Computed values

Crystal, Symmetry, Functional, Bulk modulus [GPa]
Al2InGa9Se3S9, "P31m, trigonal", MACE-MPA-0+D3(BJ) (machine-learned potential), 37